When (Al, F) co-doped rutile TiO2 with 1 Al replacing Ti and 1 F replacing O in 8 formula units (lowest arrangement found, (101) film clamped to the lattice of RuO2, space group P1, the ideal rutile cell's axes, single domain at 0 K and fixed strain) is calculated with DFT-PBEsol (remark: the same calculation in r2SCAN+rVV10 missed its lab check; for one orientation of the dopants; undoped rutile TiO2 comes out much too soft), the secant permittivity along the film normal between ±1 MV/cm is 113, the out-of-plane induced polarization at 1 MV/cm (stiffer sense) is 9.77 μC/cm² and the out-of-plane W_st at 1 MV/cm (stiffer field polarity) is 4.72 J/cm³.
When rutile TiO2 with 2 Al for Ti and 1 Mo for Ti in 8 formula units (lowest arrangement found, stress-free, space group Imm2, the ideal rutile cell's axes a ≤ b, single domain at 0 K and fixed strain) is calculated with DFT (LDA) (remark: the same calculation in r2SCAN+rVV10 missed its lab check; the cell is polar, so this may be a frozen ferroelectric's response; undoped rutile TiO2 comes out much too soft), the effective k value along c over ±1 MV/cm is 50.7, the induced polarisation along the c axis at 1 MV/cm is 4.40 μC/cm² and the W_st (1 MV/cm, E ∥ c) is 2.19 J/cm³.
When perovskite SrTiO3 with 1 La for Sr and 1 Al for Ti in 4 formula units (lowest arrangement found, (001) film clamped to the lattice of SrVO3, space group P2, pseudocubic axes a ≤ b, single domain at 0 K and fixed strain) is calculated with DFT (LDA) (remark: the same calculation in r2SCAN+rVV10 missed its lab check; for one orientation of the dopants; omits the quantum motion that keeps real SrTiO3 non-polar), the secant permittivity along the film normal between ±1 MV/cm is 59.6, the out-of-plane induced polarization at 1 MV/cm (stiffer sense) is 5.15 μC/cm² and the out-of-plane W_st at 1 MV/cm (stiffer field polarity) is 2.53 J/cm³.
We ran DFT-PBEsol on perovskite-phase SrTiO3 with 1 nitrogen and 1 fluorine co-substituted for oxygen in every 4 formula units (lowest arrangement found, stress-free, space group P1, pseudocubic axes a ≤ b ≤ c, single domain at 0 K and fixed strain) (remark: the same calculation in r2SCAN+rVV10 missed its lab check; functionals give different space groups; the cell is polar, so this may be a frozen ferroelectric's response; omits the quantum motion that keeps real SrTiO3 non-polar) and found that its large-signal ε_r (E ∥ b, ±1 MV/cm) is 120, its induced polarization along b at 1 MV/cm (stiffer sense) is 10.55 μC/cm², its stored energy density at 1 MV/cm along the b axis for the stiffer field polarity is 5.06 J/cm³, its b-axis polarization induced by a 1 MV/cm field of the softer polarity is 10.58 μC/cm² and its stored energy density ∫E dP from 0 to 1 MV/cm along b, on the softer side of the P–E curve is 5.08 J/cm³.
When rs-MgO (16-f.u. supercell, 2 Mg replaced with Be) (one quasi-random cell, (111) film at +1% biaxial strain, space group P1, pseudocubic axes a ≤ b ≤ c, single domain at 0 K and fixed strain) is calculated with DFT (LDA) (remark: not checked against measurements; r2SCAN+rVV10 misses the rise in permittivity seen in real (Be,Mg)O films), the secant permittivity along the film normal between ±1 MV/cm is 9.80, the through-thickness polarization induced by a 1 MV/cm field is 0.78 μC/cm² and the ESD (1 MV/cm, field normal to film) is 0.39 J/cm³.
When anatase-type TiO2 containing 1 interstitial H and 1 Ti-site La for every 16 formula units (lowest arrangement found, stress-free, space group Pm, the ideal anatase cell's axes a ≤ b, single domain at 0 K and fixed strain) is calculated with DFT-PBEsol (remark: the same calculation in r2SCAN+rVV10 missed its lab check), the large-signal ε_r (E ∥ b, ±1 MV/cm) is 53.8, the b-axis polarisation at 1 MV/cm relative to zero field is 4.67 μC/cm² and the stored energy density ∫E dP from 0 to 1 MV/cm along b is 2.31 J/cm³.
When perovskite-type SrTiO3 ((001) film at +3% biaxial strain, space group Ima2, pseudocubic axes a ≤ b, single domain at 0 K and fixed strain) is calculated with DFT-PBEsol (remark: the same calculation in r2SCAN+rVV10 missed its lab check; the cell is polar, so this may be a frozen ferroelectric's response; omits the quantum motion that keeps real SrTiO3 non-polar), the secant permittivity along the film normal between ±1 MV/cm is 68.0, the through-thickness polarization induced by a 1 MV/cm field is 5.93 μC/cm² and the ESD (1 MV/cm, field normal to film) is 2.93 J/cm³.
When rutile TiO2 with 1 Ba for Ti and 1 O vacancy in 16 formula units (lowest arrangement found, stress-free, space group P1, the ideal rutile cell's axes a ≤ b, single domain at 0 K and fixed strain) is calculated with DFT-PBEsol (remark: the same calculation in r2SCAN+rVV10 missed its lab check; the rutile cell is partly reconstructed; the rutile cell can't hold a distortion that may lower it; the cell is polar, so this may be a frozen ferroelectric's response; undoped rutile TiO2 comes out much too soft), the effective k value along c over ±1 MV/cm is 82.8, the change in c-axis polarization on applying 1 MV/cm along c with the stiffer polarity is 7.15 μC/cm², the stored energy density U for a 1 MV/cm field in the less polarizable sense of the c axis is 3.56 J/cm³, the induced polarization at 1 MV/cm in the softer direction along the c axis is 7.34 μC/cm² and the ESD at 1 MV/cm (along c, softer polarity) is 3.70 J/cm³.
We ran DFT (LDA) on perovskite SrTiO3 with 1 Sr replaced by Ba in a supercell of 4 formula units ((001) film clamped to the lattice of SrRuO3, space group Pm, pseudocubic axes a ≤ b, single domain at 0 K and fixed strain) (remark: the same calculation in r2SCAN+rVV10 missed its lab check; for one orientation of the dopants; seems to include a switch that may be irreversible; the cell is polar, so this may be a frozen ferroelectric's response; its symmetry isn't settled; omits the quantum motion that keeps real SrTiO3 non-polar) and found that its secant permittivity along the film normal between ±1 MV/cm is 269, its out-of-plane induced polarization at 1 MV/cm (stiffer sense) is 8.33 μC/cm² and its out-of-plane W_st at 1 MV/cm (stiffer field polarity) is 3.60 J/cm³.
When perovskite SrTiO3:Zn,La (1 Zn_Ti + 2 La_Sr per 8 f.u.) (lowest arrangement found, stress-free, space group P1, pseudocubic axes a ≤ b ≤ c, single domain at 0 K and fixed strain) is calculated with r2SCAN+rVV10 with PBEsol's Born charges and ε∞ (remark: this method missed its lab check; seems to include a switch that may be irreversible; the cell is polar, so this may be a frozen ferroelectric's response; omits the quantum motion that keeps real SrTiO3 non-polar), the large-signal ε_r (E ∥ b, ±1 MV/cm) is 179, the induced polarization along b at 1 MV/cm (stiffer sense) is 10.28 μC/cm², the stored energy density at 1 MV/cm along the b axis for the stiffer field polarity is 4.48 J/cm³, the b-axis polarization induced by a 1 MV/cm field of the softer polarity is 21.20 μC/cm² and the stored energy density ∫E dP from 0 to 1 MV/cm along b, on the softer side of the P–E curve is 7.16 J/cm³.
When TiO2 crystallized in the anatase phase ((100) film at -0.5% biaxial strain, space group Imma, the ideal anatase cell's axes, single domain at 0 K and fixed strain) is calculated with DFT-PBEsol (remark: the same calculation in r2SCAN+rVV10 missed its lab check), the secant permittivity along the film normal between ±1 MV/cm is 66.6, the through-thickness polarization induced by a 1 MV/cm field is 5.81 μC/cm² and the ESD (1 MV/cm, field normal to film) is 2.89 J/cm³.
When perovskite-phase SrTiO3 with 1 indium and 1 niobium co-substituted for titanium in every 4 formula units (lowest arrangement found, stress-free, space group P1, pseudocubic axes a ≤ b ≤ c, single domain at 0 K and fixed strain) is calculated with DFT (LDA) (remark: the same calculation in r2SCAN+rVV10 missed its lab check; functionals disagree on how polar it is; the cell is polar, so this may be a frozen ferroelectric's response; omits the quantum motion that keeps real SrTiO3 non-polar), the effective k value along c over ±1 MV/cm is 114, the change in c-axis polarization on applying 1 MV/cm along c with the stiffer polarity is 8.02 μC/cm², the stored energy density U for a 1 MV/cm field in the less polarizable sense of the c axis is 3.43 J/cm³, the induced polarization at 1 MV/cm in the softer direction along the c axis is 12.07 μC/cm² and the ESD at 1 MV/cm (along c, softer polarity) is 4.43 J/cm³.
We ran DFT (LDA) on perovskite SrTiO3 with 1 Zr for Ti in 4 formula units ((001) film at -3% biaxial strain, space group P4, pseudocubic axes a ≤ b, single domain at 0 K and fixed strain) (remark: the same calculation in r2SCAN+rVV10 missed its lab check; for one orientation of the dopants; the cell is polar, so this may be a frozen ferroelectric's response; omits the quantum motion that keeps real SrTiO3 non-polar) and found that its secant permittivity along the film normal between ±1 MV/cm is 40.2, its out-of-plane induced polarization at 1 MV/cm (stiffer sense) is 3.38 μC/cm² and its out-of-plane W_st at 1 MV/cm (stiffer field polarity) is 1.68 J/cm³.
We ran DFT (LDA) on an anatase cell of 16 TiO2 units with Be occupying 1 of the Ti sites and 1 of the interstitial sites (lowest arrangement found, stress-free, space group P1, the ideal anatase cell's axes a ≤ b, single domain at 0 K and fixed strain) (remark: the same calculation in r2SCAN+rVV10 missed its lab check; the cell is polar, so this may be a frozen ferroelectric's response) and found that its large-signal ε_r (E ∥ b, ±1 MV/cm) is 48.2, its induced polarization along b at 1 MV/cm (stiffer sense) is 4.15 μC/cm², its stored energy density at 1 MV/cm along the b axis for the stiffer field polarity is 2.06 J/cm³, its b-axis polarization induced by a 1 MV/cm field of the softer polarity is 4.20 μC/cm² and its stored energy density ∫E dP from 0 to 1 MV/cm along b, on the softer side of the P–E curve is 2.09 J/cm³.
When perovskite SrTiO3 with 4 Ti replaced by Hf in a supercell of 8 formula units (one quasi-random cell, stress-free, space group Cc, pseudocubic axes a ≤ b ≤ c, single domain at 0 K and fixed strain) is calculated with DFT (LDA) (remark: the same calculation in r2SCAN+rVV10 missed its lab check; seems to include a switch that may be irreversible; the cell is polar, so this may be a frozen ferroelectric's response; its symmetry isn't settled; omits the quantum motion that keeps real SrTiO3 non-polar), the large-signal ε_r (E ∥ a, ±1 MV/cm) is 115, the induced dipole moment per unit volume along a at 1 MV/cm (stiffer bias polarity) is 5.66 μC/cm², the energy-storage density W at E = 1 MV/cm (E ∥ a, stiffer sense) is 2.60 J/cm³, the P_ind at 1 MV/cm along the more polarizable of +a and −a is 14.51 μC/cm² and the a-axis stored energy density U at 1 MV/cm for the softer polarity is 3.45 J/cm³.
When a rutile-type TiO2–ZrO2 superlattice with (001) interfaces (7 and 1 cation planes in turn, stress-free, space group Pmna, the ideal rutile cell's axes a ≤ b, single domain at 0 K and fixed strain) is calculated with DFT (LDA) (remark: the same calculation in r2SCAN+rVV10 missed its lab check; one mode may be slightly unstable; undoped rutile TiO2 comes out much too soft), the finite-field dielectric constant along the stacking direction between ±1 MV/cm is 208, the field-induced out-of-plane polarization at 1 MV/cm is 18.32 μC/cm² and the energy-storage density W at E = 1 MV/cm (E ⊥ layers) is 8.68 J/cm³.
When perovskite-type SrTiO3 ((001) film clamped to the lattice of SrRuO3, space group P1, pseudocubic axes a ≤ b, single domain at 0 K and fixed strain) is calculated with DFT (LDA) (remark: the same calculation in r2SCAN+rVV10 missed its lab check; functionals disagree on how polar it is; the cell is polar, so this may be a frozen ferroelectric's response; its symmetry isn't settled; omits the quantum motion that keeps real SrTiO3 non-polar), the secant permittivity along the film normal between ±1 MV/cm is 196, the out-of-plane induced polarization at 1 MV/cm (stiffer sense) is 16.19 μC/cm² and the out-of-plane W_st at 1 MV/cm (stiffer field polarity) is 5.86 J/cm³.
When perovskite-type SrSnO3 (stress-free, space group Pnma, pseudocubic axes a ≤ b ≤ c, single domain at 0 K and fixed strain) is calculated with r2SCAN+rVV10 with PBEsol's Born charges and ε∞ (remark: not checked against measurements), the large-signal ε_r (E ∥ a, ±1 MV/cm) is 16.3, the induced dipole moment per unit volume along a at 1 MV/cm is 1.36 μC/cm² and the stored energy density at 1 MV/cm along a is 0.68 J/cm³.
We ran DFT-PBEsol on perovskite SrTiO3 with 3 Ba for Sr in 4 formula units (lowest arrangement found, (111) film at -2% biaxial strain, space group Pm, pseudocubic axes a ≤ b ≤ c, single domain at 0 K and fixed strain) (remark: the same calculation in r2SCAN+rVV10 missed its lab check; functionals disagree on how polar it is; for one orientation of the dopants; seems to include a switch that may be irreversible; the cell is polar, so this may be a frozen ferroelectric's response; omits the quantum motion that keeps real SrTiO3 non-polar) and found that its secant permittivity along the film normal between ±1 MV/cm is 372, its out-of-plane induced polarization at 1 MV/cm (stiffer sense) is 5.79 μC/cm² and its out-of-plane W_st at 1 MV/cm (stiffer field polarity) is 2.71 J/cm³.
We ran DFT-PBEsol on a (110) rs-MgO/rs-CaO SL (2 and 2 cation planes in turn, stress-free, space group Pmmn, pseudocubic axes a ≤ b, single domain at 0 K and fixed strain) (remark: not checked against measurements; r2SCAN+rVV10 misses the rise in permittivity seen in real (Be,Mg)O films) and found that its finite-field dielectric constant along the stacking direction between ±1 MV/cm is 12.8, its field-induced out-of-plane polarization at 1 MV/cm is 1.05 μC/cm² and its energy-storage density W at E = 1 MV/cm (E ⊥ layers) is 0.52 J/cm³.
We ran DFT (LDA) on anatase-type TiO2 containing 1 interstitial H and 1 Ti-site Ga for every 8 formula units (lowest arrangement found, stress-free, space group P1, the ideal anatase cell's axes a ≤ b, single domain at 0 K and fixed strain) (remark: the same calculation in r2SCAN+rVV10 missed its lab check) and found that its large-signal ε_r (E ∥ b, ±1 MV/cm) is 44.7, its induced polarization along b at 1 MV/cm (stiffer sense) is 3.83 μC/cm², its stored energy density at 1 MV/cm along the b axis for the stiffer field polarity is 1.90 J/cm³, its b-axis polarization induced by a 1 MV/cm field of the softer polarity is 3.91 μC/cm² and its stored energy density ∫E dP from 0 to 1 MV/cm along b, on the softer side of the P–E curve is 1.95 J/cm³.
We ran DFT (LDA) on perovskite SrTiO3 ((110) film clamped to the lattice of SrIrO3, space group Cc, pseudocubic axes a ≤ b, single domain at 0 K and fixed strain) (remark: the same calculation in r2SCAN+rVV10 missed its lab check; seems to include a switch that may be irreversible; the cell is polar, so this may be a frozen ferroelectric's response; omits the quantum motion that keeps real SrTiO3 non-polar) and found that its secant permittivity along the film normal between ±1 MV/cm is 239, its out-of-plane induced polarization at 1 MV/cm (stiffer sense) is 13.96 μC/cm² and its out-of-plane W_st at 1 MV/cm (stiffer field polarity) is 5.39 J/cm³.
We ran r2SCAN+rVV10 with PBEsol's Born charges and ε∞ on N-substituted SrTiO3 perovskite (2 N replacing O, 1 O vacancy, 8-f.u. cell) (lowest arrangement found, stress-free, space group Pm, pseudocubic axes a ≤ b ≤ c, single domain at 0 K and fixed strain) (remark: this method missed its lab check; functionals disagree on whether it's polar; the cell is polar, so this may be a frozen ferroelectric's response; omits the quantum motion that keeps real SrTiO3 non-polar) and found that its large-signal ε_r (E ∥ b, ±1 MV/cm) is 140, its induced polarization along b at 1 MV/cm (stiffer sense) is 10.73 μC/cm², its stored energy density at 1 MV/cm along the b axis for the stiffer field polarity is 4.41 J/cm³, its b-axis polarization induced by a 1 MV/cm field of the softer polarity is 13.90 μC/cm² and its stored energy density ∫E dP from 0 to 1 MV/cm along b, on the softer side of the P–E curve is 4.48 J/cm³.
We ran r2SCAN+rVV10 with PBEsol's Born charges and ε∞ on defective SrHfO3 in the perovskite structure with 1 O vacancy and 2 Hf-site Ga per 8 f.u. (lowest arrangement found, stress-free, space group Amm2, pseudocubic axes a ≤ b ≤ c, single domain at 0 K and fixed strain) (remark: not checked against measurements) and found that its large-signal ε_r (E ∥ b, ±1 MV/cm) is 25.8, its induced polarization along b at 1 MV/cm (stiffer sense) is 2.18 μC/cm², its stored energy density at 1 MV/cm along the b axis for the stiffer field polarity is 1.08 J/cm³, its b-axis polarization induced by a 1 MV/cm field of the softer polarity is 2.21 μC/cm² and its stored energy density ∫E dP from 0 to 1 MV/cm along b, on the softer side of the P–E curve is 1.12 J/cm³.
We ran DFT (LDA) on perovskite-phase SrTiO3 with 1 zinc and 2 tantalum co-substituted for titanium in every 8 formula units (lowest arrangement found, stress-free, space group P1, pseudocubic axes a ≤ b ≤ c, single domain at 0 K and fixed strain) (remark: the same calculation in r2SCAN+rVV10 missed its lab check; the cell is polar, so this may be a frozen ferroelectric's response; its symmetry isn't settled; omits the quantum motion that keeps real SrTiO3 non-polar) and found that its large-signal ε_r (E ∥ a, ±1 MV/cm) is 113, its induced dipole moment per unit volume along a at 1 MV/cm (stiffer bias polarity) is 9.58 μC/cm², its energy-storage density W at E = 1 MV/cm (E ∥ a, stiffer sense) is 4.31 J/cm³, its P_ind at 1 MV/cm along the more polarizable of +a and −a is 10.27 μC/cm² and its a-axis stored energy density U at 1 MV/cm for the softer polarity is 4.59 J/cm³.
We ran r2SCAN+rVV10 with PBEsol's Born charges and ε∞ on a rutile-type TiO2–SiO2 superlattice with (001) interfaces (2 and 1 cation planes in turn, stress-free, space group P21/c, the ideal rutile cell's axes a ≤ b, single domain at 0 K and fixed strain) (remark: this method missed its lab check; undoped rutile TiO2 comes out much too soft) and found that its finite-field dielectric constant along the stacking direction between ±1 MV/cm is 52.9, its field-induced out-of-plane polarization at 1 MV/cm is 4.59 μC/cm² and its energy-storage density W at E = 1 MV/cm (E ⊥ layers) is 2.30 J/cm³.
We ran DFT-PBEsol on TiO2:Ce (rutile, 3 Ce_Ti in 8 f.u.) (one quasi-random cell, stress-free, space group C2, the ideal rutile cell's axes a ≤ b, single domain at 0 K and fixed strain) (remark: the same calculation in r2SCAN+rVV10 missed its lab check; the cell is polar, so this may be a frozen ferroelectric's response; undoped rutile TiO2 comes out much too soft) and found that its effective k value along c over ±1 MV/cm is 58.4, its induced polarisation along the c axis at 1 MV/cm is 5.08 μC/cm² and its W_st (1 MV/cm, E ∥ c) is 2.52 J/cm³.
When perovskite PbTiO3 ((001) film at -3% biaxial strain, space group P4mm, pseudocubic axes a ≤ b, single domain at 0 K and fixed strain) is calculated with DFT (LDA) (remark: the same calculation in r2SCAN+rVV10 missed its lab check; functionals give different forms of the perovskite cell; the cell is polar, so this may be a frozen ferroelectric's response), the secant permittivity along the film normal between ±1 MV/cm is 24.6, the out-of-plane induced polarization at 1 MV/cm (stiffer sense) is 2.06 μC/cm² and the out-of-plane W_st at 1 MV/cm (stiffer field polarity) is 1.04 J/cm³.
We ran r2SCAN+rVV10 with PBEsol's Born charges and ε∞ on anatase-type TiO2 containing 2 interstitial Li and 2 Ti-site Al for every 8 formula units (lowest arrangement found, stress-free, space group P-4m2, the ideal anatase cell's axes a ≤ b, single domain at 0 K and fixed strain) (remark: this method missed its lab check) and found that its large-signal ε_r (E ∥ b, ±1 MV/cm) is 69.3, its b-axis polarisation at 1 MV/cm relative to zero field is 6.05 μC/cm² and its stored energy density ∫E dP from 0 to 1 MV/cm along b is 2.75 J/cm³.
We ran DFT (LDA) on rutile TiO2 with 2 Zr for Ti in 8 formula units (one quasi-random cell, stress-free, space group P1, the ideal rutile cell's axes a ≤ b, single domain at 0 K and fixed strain) (remark: the same calculation in r2SCAN+rVV10 missed its lab check; seems to include a switch that may be irreversible; the cell is polar, so this may be a frozen ferroelectric's response; undoped rutile TiO2 comes out much too soft) and found that its large-signal ε_r (E ∥ b, ±1 MV/cm) is 231, its induced polarization along b at 1 MV/cm (stiffer sense) is 12.39 μC/cm², its stored energy density at 1 MV/cm along the b axis for the stiffer field polarity is 5.37 J/cm³, its b-axis polarization induced by a 1 MV/cm field of the softer polarity is 28.38 μC/cm² and its stored energy density ∫E dP from 0 to 1 MV/cm along b, on the softer side of the P–E curve is 5.46 J/cm³.
When rutile TiO2 with 2 Ti replaced by Ga and 1 oxygen vacancy in a supercell of 8 formula units (lowest arrangement found, (101) film clamped to the lattice of IrO2, space group P1, the ideal rutile cell's axes, single domain at 0 K and fixed strain) is calculated with r2SCAN+rVV10 with PBEsol's Born charges and ε∞ (remark: this method missed its lab check; for one orientation of the dopants; undoped rutile TiO2 comes out much too soft), the secant permittivity along the film normal between ±1 MV/cm is 75.5, the out-of-plane induced polarization at 1 MV/cm (stiffer sense) is 6.15 μC/cm² and the out-of-plane W_st at 1 MV/cm (stiffer field polarity) is 3.01 J/cm³.
We ran DFT-PBEsol on perovskite SrTiO3 ((111) film clamped to the lattice of SrVO3, space group P-1, pseudocubic axes a ≤ b ≤ c, single domain at 0 K and fixed strain) (remark: the same calculation in r2SCAN+rVV10 missed its lab check; omits the quantum motion that keeps real SrTiO3 non-polar) and found that its secant permittivity along the film normal between ±1 MV/cm is 248, its through-thickness polarization induced by a 1 MV/cm field is 21.90 μC/cm² and its ESD (1 MV/cm, field normal to film) is 7.33 J/cm³.